Computed values

## I4 Te1 Y2 [P2₁/m]
r2SCAN+D4 results
remark: the crystal is unstable
energy required to release solid I: 0.88 eV/atom

## yellow-phase RbSnI3 [Pnma]
r2SCAN+rVV10 results
remark: the crystal is unstable
energy required to release solid I: 0.80 eV/atom

## CsInI₃ (cesium indium iodide) [Pnma]
r2SCAN+rVV10 results
remark: the crystal is unstable
energy required to release solid I: 0.75 eV/atom